DFT results

Formula & Symmetry & System & Theory & Remark & Result \\
\hline
Pd₃Rh₂ & No. 166 & (0001) surface, 11.1 Å thin film & HSE06 & - & work function φ 5.07 eV \\
Pb₄SSe₃ & No. 2 & point defect Sb_S, 1 out of 4 & HSE06 & - & theoretical largest energy gap near the Fermi level 0.548 eV; theoretical gap between the highest occupied and lowest unoccupied levels 0.000 eV \\
Al2Ti2GeO9 & C2/m & - & MACE-MPA-0 (machine-learned potential) & - & formation energy per atom -2.68 eV/atom \\
PdCl2 & - & neutral Pd-on-Cl antisite in a sheet, 36-atom cell & HISS & doubtful & EA 5.48 eV \\
Ag₂SiS₃ & No. 36 & - & HSE06 & - & median optical transition energy 7.110 eV \\
Hg₄TeSO₈ & No. 3 & - & r2SCAN+D3(BJ) & - & atomic volume 17.8 A^3/atom \\
SrCa4Au2 & - & (001) film, about 8 Å thick (on the ordered crystal's own axes), with Ba for the outermost Ca & HSE06 & - & theoretical VBM–CBM gap 0.00 eV \\
Ga₂Cu₂Y & No. 139 & point defect V_Cu⁰, 25-atom supercell & LDA & - & N(E) within ~0.4 eV of E_F 0.537 states/eV per atom \\